HfCp(NMe2)3 adsorbed on a free monolayer of MoS2, with one top S in 16 missing, coverage 0.72 per nm², intact by r2SCAN+rVV10 (remark: the gap nearly closes, so it's sensitive to the cell and method) -> substrate deformation energy E_def,sub 0.00 eV, adsorbate preparation energy 0.06 eV, adsorbate-slab interaction energy, excluding deformation energies -0.91 eV, E_ads,nl (nonlocal dispersion part of the adsorption energy) -0.69 eV
octafluorocyclobutane adsorbed on β-Si3N4(0001) with 6.0 OH and 6.0 NH per nm², molecularly adsorbed at 0.67 per nm² by r2SCAN+rVV10 (remark: the surface is metastable, as it has a lower form) -> substrate deformation energy E_def,sub 0.01 eV, adsorbate preparation energy 0.02 eV, adsorbate-slab interaction energy, excluding deformation energies -0.58 eV, E_ads,nl (nonlocal dispersion part of the adsorption energy) -0.37 eV
atomic N adsorbed on Ru(0001), with a quarter layer of O in hcp hollows (2×2), areal density of adsorbates: 0.99 nm⁻² by r2SCAN+rVV10 -> substrate deformation energy E_def,sub 0.34 eV, adsorbate-slab interaction energy, excluding deformation energies -5.65 eV, E_ads,nl (nonlocal dispersion part of the adsorption energy) -0.14 eV, ΔZPVE upon adsorption 0.10 eV, highest normal-mode wavenumber of the adsorbate in the harmonic approximation 587 cm⁻¹
SOCl2 adsorbed on α-quartz SiO2(0001) with 9.7 geminal silanols per nm², coverage 0.70 per nm², intact by r2SCAN+rVV10 -> substrate deformation energy E_def,sub 0.02 eV, adsorbate preparation energy 0.00 eV, adsorbate-slab interaction energy, excluding deformation energies -0.41 eV, E_ads,nl (nonlocal dispersion part of the adsorption energy) -0.20 eV, ΔZPVE upon adsorption 0.02 eV, highest normal-mode wavenumber of the adsorbate in the harmonic approximation 1244 cm⁻¹
InMe3 adsorbed on TiN(111), with a full layer of NH in the places of the next N, molecularly adsorbed at 1.08 per nm² by r2SCAN+rVV10 (remark: an idealized termination) -> substrate deformation energy E_def,sub 0.39 eV, adsorbate preparation energy 0.31 eV, adsorbate-slab interaction energy, excluding deformation energies -1.44 eV, E_ads,nl (nonlocal dispersion part of the adsorption energy) -0.46 eV
Me2S adsorbed on hydroxylated α-Al2O3(0001), with 15.3 bridging OH per nm², coverage 0.73 per nm², intact by r2SCAN+rVV10 -> substrate deformation energy E_def,sub 0.05 eV, adsorbate preparation energy 0.01 eV, adsorbate-slab interaction energy, excluding deformation energies -0.59 eV, E_ads,nl (nonlocal dispersion part of the adsorption energy) -0.24 eV
EtSH adsorbed on Si(110), with one H on each top Si atom, coverage 0.80 per nm², intact by r2SCAN+rVV10 -> substrate deformation energy E_def,sub 0.00 eV, adsorbate preparation energy 0.00 eV, adsorbate-slab interaction energy, excluding deformation energies -0.28 eV, E_ads,nl (nonlocal dispersion part of the adsorption energy) -0.18 eV
C2H4 on clean Ir(111), molecularly adsorbed at 0.98 per nm² by r2SCAN+rVV10 -> substrate deformation energy E_def,sub 0.15 eV, adsorbate preparation energy 1.68 eV, adsorbate-slab interaction energy, excluding deformation energies -3.28 eV, E_ads,nl (nonlocal dispersion part of the adsorption energy) -0.31 eV, ΔZPVE upon adsorption 0.05 eV, highest normal-mode wavenumber of the adsorbate in the harmonic approximation 3114 cm⁻¹
PH3 on fluorinated monoclinic HfO2(001) with F_br at 7.6 nm⁻², molecularly adsorbed at 0.95 per nm² by r2SCAN+rVV10 (remark: one of several forms of this termination; the surface is metastable, as it has a lower form) -> substrate deformation energy E_def,sub 0.16 eV, adsorbate preparation energy 0.07 eV, adsorbate-slab interaction energy, excluding deformation energies -1.10 eV, E_ads,nl (nonlocal dispersion part of the adsorption energy) -0.20 eV, ΔZPVE upon adsorption 0.08 eV, highest normal-mode wavenumber of the adsorbate in the harmonic approximation 2477 cm⁻¹
SiCl4 adsorbed on bare GaSb(110), coverage 0.63 per nm², intact by r2SCAN+rVV10 -> substrate deformation energy E_def,sub 0.01 eV, adsorbate preparation energy 0.01 eV, adsorbate-slab interaction energy, excluding deformation energies -0.45 eV, E_ads,nl (nonlocal dispersion part of the adsorption energy) -0.31 eV, ΔZPVE upon adsorption 0.01 eV, highest normal-mode wavenumber of the adsorbate in the harmonic approximation 617 cm⁻¹
trimethylgallium (TMGa) on clean W(110), molecularly adsorbed at 0.88 per nm² by r2SCAN+rVV10 (remark: at best metastable, as a reacted form is lower in r2SCAN+rVV10) -> substrate deformation energy E_def,sub 0.31 eV, adsorbate preparation energy 1.38 eV, adsorbate-slab interaction energy, excluding deformation energies -3.73 eV, E_ads,nl (nonlocal dispersion part of the adsorption energy) -0.59 eV
H2Se on clean Mo(110), molecularly adsorbed at 0.89 per nm² by r2SCAN+rVV10 (remark: at best metastable, as a reacted form is lower in r2SCAN+rVV10) -> substrate deformation energy E_def,sub 0.09 eV, adsorbate preparation energy 0.03 eV, adsorbate-slab interaction energy, excluding deformation energies -1.32 eV, E_ads,nl (nonlocal dispersion part of the adsorption energy) -0.26 eV, ΔZPVE upon adsorption 0.05 eV, highest normal-mode wavenumber of the adsorbate in the harmonic approximation 2139 cm⁻¹
SiCl4 on unpassivated IrO2(110), molecularly adsorbed at 0.83 per nm² by r2SCAN+rVV10 (remark: the thin slab distorts; at best metastable, as a reacted form is lower in r2SCAN+rVV10) -> substrate deformation energy E_def,sub 0.13 eV, adsorbate preparation energy 0.11 eV, adsorbate-slab interaction energy, excluding deformation energies -2.01 eV, E_ads,nl (nonlocal dispersion part of the adsorption energy) -0.56 eV, ΔZPVE upon adsorption 0.03 eV, highest normal-mode wavenumber of the adsorbate in the harmonic approximation 658 cm⁻¹
atomic H adsorbed on Si0.5Ge0.5(100)-(2×1), with one H on each dimer atom, areal density of adsorbates: 0.82 nm⁻² by r2SCAN+rVV10 (remark: one random arrangement of the alloy; a bond of the surface opens) -> substrate deformation energy E_def,sub 2.30 eV, adsorbate-slab interaction energy, excluding deformation energies -3.78 eV, E_ads,nl (nonlocal dispersion part of the adsorption energy) -0.03 eV, ΔZPVE upon adsorption 0.21 eV, highest normal-mode wavenumber of the adsorbate in the harmonic approximation 2131 cm⁻¹
GaEt3 adsorbed on bare β-Ga2O3(010), molecularly adsorbed at 0.73 per nm² by r2SCAN+rVV10 (remark: the surface is metastable, as it has a lower form; at best metastable, as a reacted form is lower in r2SCAN+rVV10) -> substrate deformation energy E_def,sub 0.44 eV, adsorbate preparation energy 0.84 eV, adsorbate-slab interaction energy, excluding deformation energies -3.53 eV, E_ads,nl (nonlocal dispersion part of the adsorption energy) -0.65 eV
atomic O adsorbed on a free monolayer of MoSe2, areal density of adsorbates: 0.66 nm⁻² by r2SCAN+rVV10 -> substrate deformation energy E_def,sub 0.80 eV, adsorbate-slab interaction energy, excluding deformation energies -3.54 eV, E_ads,nl (nonlocal dispersion part of the adsorption energy) -0.14 eV, ΔZPVE upon adsorption 0.11 eV, highest normal-mode wavenumber of the adsorbate in the harmonic approximation 716 cm⁻¹
ZrCl4 on unpassivated In0.5Ga0.5As(110), molecularly adsorbed at 0.69 per nm² by r2SCAN+rVV10 (remark: the alloy is an ordered stand-in) -> substrate deformation energy E_def,sub 0.50 eV, adsorbate preparation energy 1.83 eV, adsorbate-slab interaction energy, excluding deformation energies -3.65 eV, E_ads,nl (nonlocal dispersion part of the adsorption energy) -0.46 eV, ΔZPVE upon adsorption 0.01 eV, highest normal-mode wavenumber of the adsorbate in the harmonic approximation 396 cm⁻¹
atomic H adsorbed on Co(0001), with a full layer of H in fcc hollows, coverage 1.19 per nm² by r2SCAN+rVV10 -> substrate deformation energy E_def,sub 0.68 eV, adsorbate-slab interaction energy, excluding deformation energies -2.64 eV, E_ads,nl (nonlocal dispersion part of the adsorption energy) -0.05 eV, ΔZPVE upon adsorption 0.19 eV, highest normal-mode wavenumber of the adsorbate in the harmonic approximation 1206 cm⁻¹
EtOH adsorbed on 4H-SiC(0001), with one OH on each top Si atom, molecularly adsorbed at 1.02 per nm² by r2SCAN+rVV10 (remark: an idealized termination) -> substrate deformation energy E_def,sub 0.25 eV, adsorbate preparation energy 0.02 eV, adsorbate-slab interaction energy, excluding deformation energies -0.84 eV, E_ads,nl (nonlocal dispersion part of the adsorption energy) -0.20 eV
iPrOH adsorbed on amorphous Si2N2O with 1.7 NH2, 3.4 OH and 3.4 NH per nm², molecularly adsorbed at 0.85 per nm² by r2SCAN+rVV10 (remark: one small patch, and a learned potential made the glass; the surface is metastable, as it has a lower form) -> substrate deformation energy E_def,sub 0.15 eV, adsorbate preparation energy 0.02 eV, adsorbate-slab interaction energy, excluding deformation energies -1.15 eV, E_ads,nl (nonlocal dispersion part of the adsorption energy) -0.24 eV
BMe3 adsorbed on bare C54-TiSi2(001), molecularly adsorbed at 0.64 per nm² by r2SCAN+rVV10 (remark: the thin slab distorts; the surface is metastable, as it has a lower form; a bond of the surface opens) -> substrate deformation energy E_def,sub 0.37 eV, adsorbate preparation energy 1.04 eV, adsorbate-slab interaction energy, excluding deformation energies -2.46 eV, E_ads,nl (nonlocal dispersion part of the adsorption energy) -0.41 eV
POCl3 on clean Cu(111), molecularly adsorbed at 1.14 per nm² by r2SCAN+rVV10 (remark: at best metastable, as a reacted form is lower in r2SCAN+rVV10) -> substrate deformation energy E_def,sub 0.03 eV, adsorbate preparation energy 0.02 eV, adsorbate-slab interaction energy, excluding deformation energies -0.64 eV, E_ads,nl (nonlocal dispersion part of the adsorption energy) -0.38 eV, ΔZPVE upon adsorption 0.01 eV, highest normal-mode wavenumber of the adsorbate in the harmonic approximation 1235 cm⁻¹
BCl3 on substrate-free graphene, molecularly adsorbed at 0.77 per nm² by r2SCAN+rVV10 -> substrate deformation energy E_def,sub 0.00 eV, adsorbate preparation energy 0.00 eV, adsorbate-slab interaction energy, excluding deformation energies -0.38 eV, E_ads,nl (nonlocal dispersion part of the adsorption energy) -0.24 eV, ΔZPVE upon adsorption 0.01 eV, highest normal-mode wavenumber of the adsorbate in the harmonic approximation 943 cm⁻¹